Q: What does r2SCAN give for VNiPt (Pmmn)?
A: The electric field gradient V_zz at Pt is 17.4 ×10²¹ V/m² and the EFG asymmetry (Pt) is 0.29.

Task: estimate the HSE06 result for a manganese dopant on a tin site in amorphous SnO2 (mean across sites) (remark: this method missed its lab check; a learned potential made the glass; only 1 of 6 sites gave a value).
Answer: vertical (Franck–Condon) 0 → -1 transition level above the VBM 2.71 eV and vertical charge transition level below the CBM, charge 0 to -1 -0.33 eV

Q: What does r²SCAN + SOC give for BaYAgS3 (Cmcm)?
A: The intrinsic carrier concentration at 900 K is 4.3e+14 per cm³.

Task: estimate the r²SCAN + SOC result for CoPd6Pt (C2/m).
Answer: Co orbital moment for magnetization along [1 0 0.37] 0.083 μB and Pt orbital moment for magnetization along [1 0 0.37] 0.167 μB

Task: estimate the r2SCAN result for LiSr3IrO6 (C2/c).
Answer: electric field gradient V_zz at Ir 23.5 ×10²¹ V/m² and EFG asymmetry (Ir) 0.25

Task: estimate the r²SCAN + SOC result for Fe4Rh2GaSi (P-4m2).
Answer: magneto-crystalline anisotropy energy density K_MCA 0.13 MJ/m³, MAE 0.020 meV per magnetic atom, anisotropy field B_a 0.26 T, magnetic hardness parameter 0.32 and theoretical limit of the magnetic energy product (BH)_max 207 kJ/m³

Task: estimate the r2SCAN result for a neutral Bi vacancy in NiBi (Cmcm) (Bi-rich) (remark: ends as Ni on Bi's site beside a vacancy of Ni).
Answer: formation energy 1.1 eV

Q: What does r2SCAN give for Y2PtGa (P21/m)?
A: The electric field gradient V_zz at Pt is 30.4 ×10²¹ V/m² and the EFG asymmetry (Pt) is 0.11.

Q: What does r²SCAN+rVV10 with HSE06 band edges give for P4/nmm BiOF(001) on Cmce BaB2Se6(001) (remark: this method missed its lab check)?
A: The CBO (BiOF relative to BaB2Se6) is -0.69 eV.

Q: What does HSE06 + SOC give for mobile electrons in CaF2 (Pnma)?
A: The thermopower S with 1e+18 carriers/cm³ at 900 K is -560 uV/K, the thermopower S with 1e+19 carriers/cm³ at 900 K is -362 uV/K, the thermopower S with 1e+20 carriers/cm³ at 900 K is -178 uV/K and the thermopower S with 1e+21 carriers/cm³ at 900 K is -72 uV/K.

Task: estimate the r2SCAN result for Li2AgNpSe4 (P2/m).
Answer: magnetic moment 0.0 μ_B/atom

Task: estimate the r²SCAN with HSE06 band edges result for a manganese dopant on a titanium site in BaTi4O9 (Pmmn) (at (0.25, 0.63, 0.25), Wyckoff 4e, for the growth condition that minimizes the defect's E_f) (remark: further charges may be stable).
Answer: formation energy with the Fermi level at midgap 0.32 eV

Task: estimate the r2SCAN result for Sc2(SeO3)3 (P63/m) (300 K).
Answer: median lifetime of phonons carrying heat along the best-conducting direction 4.6 ps

Task: estimate the r²SCAN+rVV10 result for K2HgPdBr6 (P21/c).
Answer: electric field gradient V_zz at Hg -43.8 ×10²¹ V/m² and EFG asymmetry (Hg) 0.19

Q: What does r2SCAN give for SrIr2GeSi (I4mm)?
A: The electric field gradient V_zz at Ir is -5.07 ×10²¹ V/m² and the EFG asymmetry (Ir) is 0.46.

Q: What does r²SCAN+rVV10 give for the Mössbauer signal from 197Au nuclei in AuIn4S3 (Pmmn)?
A: The gold quadrupole splitting Δ is 2.56 mm/s, the electric field gradient V_zz at Au is 21.7 ×10²¹ V/m² and the EFG asymmetry (Au) is 0.85.